First-principles data

A Ru atom (bonded to 1 O at 2.42 Å and 9 Ru at 2.56 to 2.84 Å; in the electrode's outer plane) in a stack of metal-insulator-metal structure with Ru(0001) electrodes and an amorphous HfO₂ dielectric was studied in r2SCAN ΔSCF (remark: atoms' shifts narrowly missed their lab check; one small model of the interface; the stack has a lower, rebuilt form), where its ΔBE (Ru 3d, Fermi-referenced solid minus vacuum-referenced RuO₄ gas) equals -15.52 eV and its ΔEB(Ru 3d) relative to the mean line inside the electrode equals -0.39 eV.
Within r2SCAN ΔSCF, a Ru atom (bonded to 11 Ru at 2.55 to 2.75 Å; 2.6 Å from the defect's centre; 2.1 Å into the electrode from the electrode's outer plane) at a Ru vacancy (4.2 Å into the electrode from the electrode's outer plane) in a stack of amorphous SiO2 between Ru(0001) electrodes with 1.1 more O per nm² (remark: atoms' shifts narrowly missed their lab check; one small model of the interface) is found to have a ΔBE (Ru 3d, Fermi-referenced solid minus vacuum-referenced RuO₄ gas) of -15.19 eV and a Ru 3d core-level shift (CLS) referenced to the mean binding energy within the electrode in the absence of the defect of -0.07 eV.